- orthorhombic LaO2 (Immm), La-site Zr, 1/10 substitution: DFT (LDA) substitution energy 0.5 eV